{"formula": "fluorine-modified silicon (100) (starting surface: clean, p(2×2) asymmetric dimers, amount added: 10.2 atoms/nm²)", "case": "recoil ejection of SiF2 from the surface, recoil: 5.413 eV to whole SiF₂, direction: outward normal, Si-Si bonds to surface: 2, depth of group's Si below highest atom: 1.49 Å, cell: 1.18 nm², temperature: 0 K, one trajectory", "xc": "r2SCAN molecular dynamics", "kinetic energy of the SiF₂ centre-of-mass motion normal to the surface after 244.73 fs [eV]": 0.43}